Calculated properties

r2SCAN+rVV10 predicts that amorphous As–Te–Se (23 at.% As, 16 at.% Te and 61 at.% Se) (remark: a learned potential made the glass) has a density of 4.64 g/cm³.